DFT results

| Formula | Space group | System | Functional | Remark | Result |
|---|---|---|---|---|---|
| Ba$_{2}$ScBiO$_{6}$ | Fm$\bar{3}$m | - | RPA@r2SCAN | - | ΔH$_{f}$ -2.70 eV atom⁻¹ |
| Hg$_{4}$ZnSe$_{2}$Te$_{3}$ | R3m | -1% isotropic strain within the (11$\bar{2}$0) plane | r2SCAN | without LO-TO splitting | highest phonon wavenumber at q = 0 (without LO–TO splitting) 183 1/cm |